{"compound": "Cu2SiO3(100)", "space_group": "P212121, no. 19", "method": "r²SCAN", "surface energy [J/m²]": 0.73}
{"compound": "X2-scandium monosilicate(110)", "space_group": "C2/c, no. 15", "method": "r²SCAN", "surface energy [J/m²]": 1.17}
{"compound": "Y6Ni23(111)", "space_group": "Fm-3m, no. 225", "method": "r²SCAN", "surface energy [J/m²]": 1.88}
{"compound": "Fe3Ni3In2N2", "space_group": "R-3m", "system": "(0001) surface", "method": "r²SCAN", "surface energy [J/m²]": 1.36}
{"compound": "Sr2CuPaO6(110)", "space_group": "P21/c, no. 14", "method": "r²SCAN", "surface energy [J/m²]": 1.07}
{"compound": "TiFeIrGa", "space_group": "F-43m", "system": "(111) surface", "method": "r2SCAN+rVV10", "remark": "may be polar", "surface energy [J/m²]": 2.47}
{"compound": "AgAu2TaSe4(001)", "space_group": "P-42m, no. 111", "method": "r2SCAN+rVV10", "remark": "may be polar", "surface energy [J/m²]": 0.54}
{"compound": "ArXe35(30-32)", "space_group": "P-6m2, no. 187", "method": "r2SCAN+rVV10", "surface energy [J/m²]": 0.06}
{"compound": "TaZn2Al(111)", "space_group": "P4/mmm, no. 123", "method": "r²SCAN", "surface energy [J/m²]": 1.89}
{"compound": "Cs2Cd3Te4(123)", "space_group": "Ibam, no. 72", "method": "r²SCAN", "surface energy [J/m²]": 0.22}
{"compound": "Cu2InO4", "space_group": "I41/a", "system": "(110) surface", "method": "r2SCAN+U+rVV10", "remark": "may be polar", "surface energy [J/m²]": 1.71}
{"compound": "La3TbAu2As4(10-17)", "space_group": "R-3m, no. 166", "method": "r²SCAN", "surface energy [J/m²]": 0.76}
{"compound": "Ni(NO3)2", "space_group": "Pa-3", "system": "(111) surface", "method": "r2SCAN+U+rVV10", "surface energy [J/m²]": 0.40}
{"compound": "Hf2Ru4SnGe", "space_group": "P4/mmm", "system": "(113) surface", "method": "r²SCAN", "surface energy [J/m²]": 2.39}
{"compound": "yttrium monosilicate(10-2)", "space_group": "P21/c, no. 14", "method": "r²SCAN", "surface energy [J/m²]": 0.90}
{"compound": "Ta3NbSi2(131)", "space_group": "Fmm2, no. 42", "method": "r²SCAN", "surface energy [J/m²]": 2.69}
{"compound": "Ga3AlSbAs3(100)", "space_group": "Pmm2, no. 25", "method": "r²SCAN", "surface energy [J/m²]": 0.68}
{"compound": "MnOs2(010)", "space_group": "Cmcm, no. 63", "method": "r²SCAN", "surface energy [J/m²]": 2.83}
{"compound": "Li2TlMgSbSe4", "space_group": "R3m", "system": "(11-20) surface", "method": "r2SCAN+rVV10", "surface energy [J/m²]": 0.55}
{"compound": "HfSe(105)", "space_group": "I41md, no. 109", "method": "r2SCAN+rVV10", "surface energy [J/m²]": 1.79}
{"compound": "K3Si2C12(0001)", "space_group": "P-3m1, no. 164", "method": "r²SCAN", "remark": "perhaps lowered by a distortion", "surface energy [J/m²]": 0.21}
{"compound": "ScCoRhGa(100)", "space_group": "F-43m, no. 216", "method": "r²SCAN", "surface energy [J/m²]": 2.12}
{"compound": "Nb3Ge5As(131)", "space_group": "C2, no. 5", "method": "r2SCAN+rVV10", "surface energy [J/m²]": 1.56}
{"compound": "Cs2TiTe3(100)", "space_group": "Cmcm, no. 63", "method": "r2SCAN+rVV10", "surface energy [J/m²]": 0.24}